Within r2SCAN+rVV10, the band of the symmetric Ge-H stretch of GeH3 bonded to Ge (one mode per cell) at the reacting site after the step GeH4(g) → GeH3* + H* (at the two atoms of one dimer (bare Si and bare Ge)) on otherwise H-passivated Si(001)-(2×1) surface (2.4 nm² supercell) (remark: the product may have lower forms) is found to have a mean length of the stretching bonds of 1.530 Å and a Cartesian force constant between the bond's two atoms (along the bond) of 15.7 eV/Å².